Simulation summary

Within harmonic transition-state theory on optB88-vdW//rev-vdW-DF2, the reaction SiClF2* → SiF2* + Cl* on Si-terminated PtSi(011) (axes b < a < c) (remark: the same calculation in rev-vdW-DF2 missed its lab check on barriers) is found to have a log10 of the forward rate constant in s⁻¹ (200 °C) of 8.5, a log10 of the forward rate constant in s⁻¹ (300 °C) of 9.2, a log10 of the forward rate constant in s⁻¹ (400 °C) of 9.7 and a log10 of the backward rate constant in s⁻¹ (300 °C, per site at unit coverages) of 7.0.